- CsHO in Cmc21, no. 36, biaxially strained by +3% in the (001) plane: DFT-PBEsol min. optical phonon freq. at Γ (imag. as negative) 51.66 cm-1, mean high-frequency relative permittivity 3.070, long-wavelength index of refraction (isotropic average) 1.752
- PtPb3S7Te in R3m, no. 160, with the lattice vectors of Sn3PtS7Te: DFT-r2SCAN (remark: doubtful: differences from other cells or methods may come from unequal k-meshes, smearings or other settings) min. optical phonon freq. at Γ (imag. as negative) 40.75 cm-1
- ordered RbCl0.25Br0.75 in Pm-3m, no. 221: BEEF-vdW (remark: without LO-TO splitting) highest optical phonon frequency at Γ 94 cm-1
- zinc-blende beryllium selenide, +1.6% biaxial strain parallel to (110), zero out-of-plane strain: HSE06+BSE refractive index at 589 nm including excitonic effects 2.637
- MgAgAs-type PtTiGe: DFT (LDA) ΔHf -0.90 eV/atom
- VAg2PO6 in C2/m, no. 12, at p = 8 GPa: DFT-HSE06 theoretical minimum direct band gap 3.199 eV
- CuRhZn2 in P4mm, no. 99: DFT-HSE06 theoretical bandgap energy 0.00 eV
- AuK2As in Cmcm, no. 63: DFT-PBEsol (remark: without LO-TO splitting) highest optical phonon frequency at Γ 215 cm-1
- ScCaS2 in P63/mmc, no. 194: PET-OMAD-S (machine-learned potential) C44 55.54 GPa, polycrystalline Poisson's ratio ν (Hill average) 0.261, polycrystalline longitudinal sound velocity 6.657 km/s, transverse acoustic velocity vT in polycrystalline form 3.784 km/s, θD from the mean sound velocity 467.5 K
- MgHfIrZn in F-43m: r2SCAN+rVV10 ΔHf -0.56 eV/atom
- ZnCuYMg in F-43m, no. 216: HISS (remark: without LO-TO splitting) highest optical phonon frequency at Γ 227 cm-1
- MgK2H3F in Immm, no. 71, biaxially strained by -1% in the (001) plane: r2SCAN+D3(BJ) theoretical bandgap energy 4.18 eV
- SnAg in P21/m, no. 11: r2SCAN+rVV10 average volume per atom 21.5 Å^3/atom
- SrSbNO2 in Ima2, no. 46: DFT-PBEsol average electron effective mass 0.73 m_0
- AlGeP in R3m, no. 160: DFT-PBEsol C13 36.99 GPa, C33 167.4 GPa, C44 37.73 GPa, polycrystalline Poisson's ratio ν (Hill average) 0.256, empirical-model Hv 6.996 GPa, polycrystalline longitudinal sound velocity 6.447 km/s
- Bi2SnIn2 in C2/m, no. 12, biaxially strained by +1% in the (100) plane: rev-vdW-DF2 (remark: doubtful) average DOS within approximately ±0.2 eV of the Fermi level 0.491 states/eV per atom, E_strain 0.864 meV/atom